DFT results

| formula | symmetry | case | method | remark | result |
|---|---|---|---|---|---|
| Sc<sub>4</sub>TeS<sub>2</sub> | Cmcm, orthorhombic | +1% biaxial strain in the (010) plane | r2SCAN | - | DOS within ~0.4 eV of E<sub>F</sub> 0.580 states/eV per atom; strain energy 1.436 meV per atom; average in-plane stress (tensile positive) 1.123 GPa |
| C<sub>10</sub>H<sub>12</sub>As<sub>2</sub> | P-1, triclinic | - | r2SCAN+D3(BJ) | without LO-TO splitting | highest phonon wavenumber at q = 0 (without LO–TO splitting) 3176 cm-1 |
| Ni<sub>4</sub>PdCoPt<sub>2</sub>Si<sub>4</sub> | Amm2, orthorhombic | +0.5% biaxial strain in the (001) plane | r2SCAN | - | cell volume per atom 12.3 A^3/atom |
| ordered ScAs<sub>0.5</sub>Sb<sub>0.5</sub> | P4/mmm, tetragonal | - | r2SCAN | - | transverse sound velocity v<sub>t</sub> of the polycrystalline aggregate 3.093 km/s; Debye temperature from elastic constants 358.4 K |